ZnMg2O3 (No. 71), pressurized to 8 GPa
functional: DFT-r2SCAN
longest Zn–X distance (X = first-shell neighbor): 2.114 Å
volumetric change: -4.027 %

Zn3Se2Te (No. 44), under biaxial strain of +3% in the (001) plane
functional: DFT-r2SCAN
longest Zn–X distance (X = first-shell neighbor): 2.659 Å
out-of-plane strain ε⊥ for the (001) orientation: -3.548 %

ZnN6 (No. 14), under biaxial strain of +2% in the (001) plane
functional: r²SCAN+D3(BJ)
longest Zn–X distance (X = first-shell neighbor): 2.035 Å
out-of-plane strain ε⊥ for the (001) orientation: -2.077 %

HfZn2O4 (No. 12), under biaxial strain of +0.5% in the (010) plane
functional: DFT-HSE06
longest Zn–X distance (X = first-shell neighbor): 2.058 Å
out-of-plane strain ε⊥ for the (010) orientation: -0.347 %